{"compound": "bare TiN(100) vs. amorphous SiO2 (4.1 OH nm⁻²)", "system": "initial uptake of WCl5 after the inhibitor butanethiol (100 Pa; a full layer wherever it stays), precursor at 10 Pa", "method": "transition-state theory on optB88-vdW//r²SCAN+rVV10 (no better than guessing on published processes)", "remark": "r2SCAN+rVV10 missed its lab check on sticking probabilities; first steps on ideal surfaces, not a film's selectivity; one patch of a glass that a learned potential made; the limits are for a further step that takes 1 s or no time; the slab has a lower form; this approach missed its lab check on selectivity; uptake on TiN(100) is rough", "lower limit of the base-10 logarithm of the rate of uptake on TiN(100) relative to that on SiO2 at 250 °C": -28.8, "lower limit of the base-10 logarithm of the rate of uptake on TiN(100) relative to that on SiO2 at 400 °C": -26.0, "lower limit of the base-10 logarithm of the rate of uptake on TiN(100) relative to that on SiO2 at 550 °C": -24.0, "log10(r_TiN(100)/r_SiO2) upper bound (250 °C)": -25.4, "log10(r_TiN(100)/r_SiO2) upper bound (400 °C)": -20.3, "log10(r_TiN(100)/r_SiO2) upper bound (550 °C)": -16.9}